DFT results

1. [Au(C3H4N2)2]⁺(aq), linear, singlet, ligand bound by 2 ring N, protonated at ring N ×2; ligand, in any protonation state: imidazole: B3LYP-D4/C-PCM with no outer waters Au–N_ring bond distance 2.030 Å